Simulation summary

r2SCAN run on SrNd2Al2O7 (space group I4/mmm) finished: formation energy = -3.51 eV/atom